Lu2Ni2Ga in Immm, orthorhombic was studied in PBEsol, where its net spin moment equals 0.0 μB per atom.
Within r2SCAN+rVV10, YSc3O6 in P21/m is found to have a net spin moment of 0.0 μB per atom.
α-AgVO3 in C2/c was studied in r²SCAN, where its net spin moment equals 0.0 μB per atom.
ordered In0.5Al0.5Sb in P-4m2, tetragonal was studied in r2SCAN+rVV10, where its net spin moment equals 0.0 μB per atom.
Sb24BAs7S48 in Cm, monoclinic was studied in r²SCAN, where its net spin moment equals 0.0 μB per atom.
Within r²SCAN, TcGaSi in I4mm, tetragonal is found to have a net spin moment of 0.0 μB per atom.
Within optB86b-vdW, Ta3Cu2 in I4/mmm is found to have a net spin moment of 0.0 μB per atom.
CaMgP2Se6 in R3 was studied in HSE06+D3, where its net spin moment equals 0.0 μB per atom.